When Ag3PS4 (space group Pmn21) is calculated with the RPA on formation and cohesion (on r2SCAN's orbitals), the RPA atomization energy per atom is 3.05 eV atom⁻¹ and the formation energy E_f at the RPA level is -0.23 eV atom⁻¹. When HgTi (space group P4/mmm) is calculated with the RPA on formation and cohesion (on r2SCAN's orbitals), the RPA atomization energy per atom is 2.56 eV atom⁻¹. We ran the RPA on formation and cohesion (on r2SCAN's orbitals) on sulvanite NbCu3S4 (space group P-43m) and found that its RPA atomization energy per atom is 4.13 eV atom⁻¹ and its formation energy E_f at the RPA level is -0.67 eV atom⁻¹. We ran the RPA on formation and cohesion (on r2SCAN's orbitals) on Pd2Li6Si (space group R-3m) and found that its RPA atomization energy per atom is 2.61 eV atom⁻¹ and its formation energy E_f at the RPA level is -0.36 eV atom⁻¹. We ran the RPA on formation and cohesion (on r2SCAN's orbitals) on C15 Mo2Zr and found that its RPA atomization energy per atom is 6.34 eV atom⁻¹. When rock-salt BaTe is calculated with the RPA on formation and cohesion (on r2SCAN's orbitals), the RPA atomization energy per atom is 4.10 eV atom⁻¹ and the formation energy E_f at the RPA level is -2.10 eV atom⁻¹. Measurements on BaTe (Fm-3m) find a cohesive energy of 707 kJ/mol (heats of formation) and a formation enthalpy of -269.6 kJ/mol. When SrLiN (space group P42/mmc) is calculated with the RPA on formation and cohesion (on r2SCAN's orbitals), the RPA atomization energy per atom is 3.17 eV atom⁻¹ and the formation energy E_f at the RPA level is -0.59 eV atom⁻¹. We ran the RPA on formation and cohesion (on r2SCAN's orbitals) on Fe5Ti (space group P-3m1) and found that its RPA atomization energy per atom is 4.33 eV atom⁻¹. We ran the RPA on formation and cohesion (on r2SCAN's orbitals) on Ti3HfN (space group Pm-3m) and found that its RPA atomization energy per atom is 5.66 eV atom⁻¹. We ran the RPA on formation and cohesion (on r2SCAN's orbitals) on Pd6Li2B (space group P4/mmm) and found that its RPA atomization energy per atom is 3.62 eV atom⁻¹ and its formation energy E_f at the RPA level is -0.29 eV atom⁻¹. When zinc-blende MgSe is calculated with the RPA on formation and cohesion (on r2SCAN's orbitals), the RPA atomization energy per atom is 3.39 eV atom⁻¹ and the formation energy E_f at the RPA level is -1.517 eV atom⁻¹. In experiments on MgSe (NaCl type (B1), Fm-3m), the formation enthalpy is -272 kJ/mol (298 K). In experiments on MgSe (phase not stated), the cohesive energy is 662 kJ/mol (heats of formation). When Ba2SiSe4 (space group P21/m) is calculated with the RPA on formation and cohesion (on r2SCAN's orbitals), the RPA atomization energy per atom is 4.21 eV atom⁻¹ and the formation energy E_f at the RPA level is -1.70 eV atom⁻¹.